Simulation summary

| compound | space group | theory | result |
|---|---|---|---|
| tetragonal TlPb₂Ta₃O₁₀ | No. 123 | r2SCAN | effective mass of holes in the a–b plane 0.51 m_0; mh* (∥ c) 3.5 m_0 |
| MgIn2TiO6 | R3 | r2SCAN | effective mass of holes in the a–b plane 3.7 m_0; mh* (∥ c) 7.7 m_0 |
| TlAc2US6 | R3 | r2SCAN+rVV10 | effective mass of holes in the a–b plane 1.4 m_0; mh* (∥ c) 3.6 m_0 |
| tetragonal Ta₂RuPdSn₂ | No. 122 | r2SCAN | effective mass of holes in the a–b plane 1.1 m_0; mh* (∥ c) 3.3 m_0 |
| BaLaAgTe3 | Cmcm | r2SCAN+rVV10 | mh* (∥ a) 0.59 m_0; mh* (∥ c) 0.74 m_0; mh* along b 0.89 m_0 |
| RbTlUCl6 | P-31c | r2SCAN+U | effective mass of holes in the a–b plane 11 m_0 |
| monoclinic VHBr₄ | No. 15 | r2SCAN+U+rVV10 | mh* along [101̄] 0.99 m_0; hole effective mass at 5° from [101] 3.7 m_0 |
| triclinic Rb₂NaNbS₄ | No. 2 | r2SCAN+rVV10 | hole effective mass at 19° from [111] 0.93 m_0; hole effective mass at 19° from [111̄] 1.4 m_0; mh* along [11̄0] 14 m_0 |
| monoclinic Co₄InO₈ | No. 12 | r2SCAN+U | effective mass of holes at 3° to the a-axis 1.4 m_0; mh* along b 4.2 m_0; hole effective mass mh* at 3° from the (001) normal 43 m_0 |
| orthorhombic Sr₂MgMoN₄ | No. 59 | r2SCAN | mh* (∥ a) 1.4 m_0; mh* along b 2.8 m_0; mh* (∥ c) 3.8 m_0 |
| monoclinic Rb₂TiSi₆O₁₅ | No. 9 | r2SCAN | hole eff. mass (3° from c) 4.1 m_0; m* of holes at 3° from the normal to (100) 44 m_0 |
| tetragonal CsSnBrCl₂ | No. 140 | r2SCAN+rVV10 | effective mass of holes in the a–b plane 0.19 m_0; mh* (∥ c) 0.080 m_0 |